crystal & space group & method & result \\
\hline
Sr$_{2}$Ni$_{2}$Ir & Immm & r2SCAN meta-GGA & quadrupole coupling size (Ni) 14.2 MHz; highest NQR line (Ni) 7.21 MHz \\
YbTaO$_{4}$ & P2/c & r2SCAN meta-GGA & elastic constant (C11) 338 GPa; elastic constant (C12) 90.0 GPa; elastic constant (C13) 124 GPa; elastic constant (C22) 184 GPa; elastic constant (C23) 94.4 GPa; elastic constant (C33) 335 GPa \\
VO(S$_{2}$O$_{7}$)(SO$_{4}$) & P$\bar{1}$ & r²SCAN+rVV10 & bulk modulus 22 GPa \\
NiAl$_{2}$O$_{4}$ & Imma & r²SCAN+U & field gradient Vzz (Ni) 6.29 ×10²¹ V/m²; field gradient's asymmetry (Ni) 0.12; quadrupole coupling size (Ni) 24.6 MHz; highest NQR line (Ni) 12.3 MHz \\
TaRhZn & P6$_{3}$/mmc & r2SCAN meta-GGA & states at Fermi level with spin-orbit coupling 0.62 per eV per atom; cohesive energy with spin-orbit coupling 5.14 eV/atom \\
Zr$_{3}$Cu$_{3}$Al$_{2}$ & P6$_{3}$/mcm & r2SCAN meta-GGA & mean Bader basin volume (Zr) 16.8 Å³; mean Bader basin volume (Cu) 19.4 Å³; mean Bader basin volume (Al) 12.5 Å³ \\
Y2Ni3AuSn4 & P-4m2 & r2SCAN meta-GGA & permittivity at 633 nm (ε1) 1.5; permittivity at 633 nm (ε2) 14 \\
MgCo2IrC & P4/mmm & r2SCAN meta-GGA & unscreened plasma energy of free electrons 3.15 eV; lowest plasmon 16.63 eV; plasmonic quality −ε1/ε2 at 633 nm 0.07; sunlight absorbed by an opaque piece 46 %; daylight through a 10 nm film 24 %; width of hyperbolic range 0.00 eV \\
Ni$_{2}$Pt$_{3}$Zn & P4/mmm & r²SCAN + spin-orbit coupling & magnetic anisotropy constant -5.52 MJ/m³; magnetic anisotropy energy -1.4 meV per magnetic atom; spin magnetisation 0.38 T \\
Ce$_{3}$EuO$_{4}$Br$_{4}$ & P4mm & r²SCAN+rVV10 & mean Bader charge (Ce) 2.13 e; mean Bader charge (Eu) 1.81 e; mean Bader charge (O) -1.31 e; mean Bader charge (Br) -0.74 e \\
AcBrClF & R3m & r²SCAN+rVV10 & electron density of states mass 0.83 m_e; effective density of conduction states at 300 K 1.9e+19 per cm³; distance to the next conduction band 1.45 eV; hole mass 1.3 m_e; hole density of states mass 1.6 m_e; effective density of valence states at 300 K 4.8e+19 per cm³ \\
TlPbUBr6 & P-31c & r²SCAN+U & quadrupole coupling size (Br) 85.0 MHz; highest NQR line (Br) 44.1 MHz \\